Simulation summary

[HSE06] TiNbO4 (I41md), (110) surface, 7.1 Å film: density of states within about 0.2 eV of the Fermi level = 0.135 states/eV per atom